Computed values

Mn-doped β-Ga2O3 (C2/m, 4.17% of Ga sites substituted, 1.6×10²¹ cm⁻³), periodic supercell, dopant charge state q = 0, site next to 6 O, undoped r2SCAN cell parameters, site point group m, SOC not included by TASK on r2SCAN geometries (remark: not checked against measurements; another form is close in energy, and other methods may prefer it) -> mean energy of the second-lowest minority-spin Mn d level in the conduction band (above the valence band edge) 5.86 eV, bottom of the second-lowest minority-spin Mn d level in the conduction band (above the valence band edge) 5.63 eV, top of the second-lowest minority-spin Mn d level in the conduction band (above the valence band edge) 5.98 eV, filling of the second-lowest minority-spin Mn d level in the conduction band 0.0 %, share on Mn of the second-lowest minority-spin Mn d level in the conduction band 66 %